First-principles data

r2SCAN+D3(BJ) gives a sheet of WMoSe2Te2 [Cm] (1 layer) a VBM depth below vacuum of 5.09 eV. DFT-HSE06 predicts that a (010) slab of BiIn₃Te [#11] (4.7 Å film) (remark: doubtful) has a work function of 4.12 eV. HSE06+D3(BJ) predicts that AgCuN₂C₂O₂ [#2] has a calculated electronic band gap of 3.12 eV. DFT-r2SCAN gives YPt3Ga4 [P4/mmm] a lattice constant a of 4.070 angstrom and a c-axis lattice parameter of 8.784 angstrom. DFT-PBEsol predicts that MoNb₂Hf [#123] has a mean density of states in a window of roughly ±0.4 eV centred on EF of 1.163 states/eV per atom. DFT-HSE06 gives a (11-20) slab of In₂ScN₃ [#156] (3.5 Å film) an electron affinity (EA) of 2.78 eV. SCAN predicts that substitutional Te on the Se site in Pd₄LaSe₂ [#136] (1 in 8) has a mean density of states in a window of roughly ±0.4 eV centred on EF of 0.462 states/eV per atom. G0W0+BSE predicts that CuLi₅O₄ [#12] has a binding energy of the lowest Q = 0 exciton of 2.172 eV and an EX (lowest bright state) of 2.889 eV.